Sn$_{2}$(BO$_{3}$)F (space group P321, No. 150) by r2SCAN+rVV10 => formation energy from the elements -2.0 eV/atom
Tl$_{2}$Sb$_{2}$S (space group P31m, No. 157) by r2SCAN+rVV10 (remark: without LO-TO splitting) => maximum zone-center phonon frequency (no LO-TO splitting) 200 1/cm
Ac$_{3}$Cu$_{2}$Ge$_{4}$(310) slab (space group C2/m, No. 12) by r2SCAN => electron work function 3.2 eV
RbBr$_{2}$Cl (space group R3m, No. 160) by r2SCAN => formation energy from the elements -1.1 eV/atom
CsNbMoO$_{6}$ (space group P4$_{1}$, No. 76) by r2SCAN => formation energy from the elements -2.5 eV/atom
LuOI (space group P4/nmm), temperature: 300 by Boltzmann equation in PET-MAD, on a structure that the potential relaxed and DFT didn't => relative coherence contribution to the lattice thermal conductivity at room temperature (BTE, machine-learned potential) 2 %, proportion of heat-carrying phonon scattering due to 4-phonon interactions at room temperature (Peierls-Boltzmann equation, machine-learning force field) 8 %, Λ$_{50}$ at room temperature (phonon BTE, MLIP) 14.6 nm
Ba$_{3}$Ge$_{3}$H$_{2}$ (space group C2/m, No. 12) by r2SCAN+rVV10 => magnetization M 0.0 μB per atom
NaZnVO$_{4}$ (space group I-4, No. 82) by HSE06 => calculated electronic band gap 4.9 eV
KPd$_{3}$Pb$_{2}$ (space group P6mm, No. 183) by PBEsol => atomic volume 22 Å^3/atom
LaAlGeSe$_{4}$ (space group Ama2, No. 40) by r2SCAN => formation energy from the elements -1.2 eV/atom
Li$_{2}$MgSnTe$_{4}$ (space group I-4, No. 82) by HSE06 => calculated minimum direct band gap 2.17 eV, calculated band gap with SOC 1.71 eV
indium vanadate (space group Cmcm, No. 63) by r2SCAN => electron Fröhlich coupling constant α 4.19, E$_{b}$ of the large electron polaron 289.7 meV, Fröhlich hole–LO-phonon coupling constant α 2.84, hole Fröhlich polaron binding energy E$_{pol}$ 186.1 meV, mode-averaged longitudinal polar-optical phonon energy 63 meV, high-frequency relative permittivity used in polaron modelling 3.86
BaTh2Pd3P3 (space group P-6m2) by r2SCAN => atomic volume 22 Å^3/atom
Li3BN2 (space group C2/m) by LDA => formation energy from the elements -1.0 eV/atom; vs experimental value: Li3BN2 (phase not stated): formation enthalpy = -534.5 kJ/mol (298 K, oxide melt solution calorimetry)
KNbSe$_{2}$ (space group P6$_{3}$/mmc, No. 194) by HSE06 => calculated minimum direct band gap 1.43 eV, density 5.33 g cm⁻³, E$_{compound}$ − E$_{competing}$ phases 25 meV atom⁻¹
K$_{2}$Al$_{2}$As$_{2}$O$_{7}$ (space group P-3m1, No. 164) by DD-r2SCANH with spin-orbit coupling => calculated electronic band gap 7.5 eV